First-principles data

C₂H₅F₆N₂Sb (No. 14) by HSE06+D3 → mean electron mass 1.23 electron masses
PbB₂SnO₆ (No. 148) by TASK → hole mass (harmonic mean over directions) 1.994 m_e
CsPCl₆ (No. 216) by RS-DDH → calculated smallest direct gap 5.505 eV
Al₃IrTa₂ (No. 194), at a pressure of 16 GPa by r2SCAN-L → volume 14.3 Å³ per atom
ordered Ta₁.₅Nb₀.₅O₅ (No. 8), at a pressure of 4 GPa by HSE06 hybrid DFT → calculated band gap 3.36 eV
ordered Cs₀.₄Na₀.₂Li₀.₄Br (No. 1), [100] axis strained uniaxially by -3% by HSE06 hybrid DFT → calculated smallest direct gap 5.511 eV
ordered Ge₀.₂₅Sn₀.₇₅S₁.₅Te₀.₅ (No. 156), [112̄0]–[11̄00] shear strain: +2.25% by vdW-DF-cx (remark: doubtful: the average over energy may be far from the value at the Fermi level itself, and can even change the other way) → density of states within about 0.4 eV of the Fermi level 0.267 states/eV per atom
Cs2CaCd2S4 (C2/m) by optPBE-vdW → calculated band gap 1.86 eV
B2 AlIr, (111)-plane biaxial strain: -0.75% by r2SCAN meta-GGA (remark: doubtful) → mean Fermi velocity 4.707 10⁵ m/s
ZnInCo₂Ir₂Hf₂ (No. 115) by r2SCAN meta-GGA → net moment 0.24 μB per atom
MnCsC₃N₃ (No. 225), [111] axis strained uniaxially by -2.25% by PET-OMat-S (machine-learned potential) → volume 16.0 Å³ per atom
GaW₃C₂ (No. 194) by HSE06 hybrid DFT → lowest optical phonon at the zone centre (negative if imaginary) 36.77 cm⁻¹
NbNiBa₄O₈ (No. 65) by SevenNet-0 (machine-learned potential) → bulk modulus 73 GPa
yttrium heptatantalate (YTa₇O₁₉) (No. 188), ε_biax = +1.5% in the (0001) plane, all other strains zero by CAM-B3LYP → calculated smallest direct gap 7.833 eV
BiZrPt₁₆ (No. 12) by DFT (PBEsol) → density 20.10 g/cm³, mean distance to the nearest neighbour 2.776 Å, lattice constant a 9.322 Å, lattice constant b 8.435 Å, lattice constant c 7.951 Å, β of the conventional cell 115.3 °
CdLi₂STe (No. 156) by r2SCAN meta-GGA → volume 22.5 Å³ per atom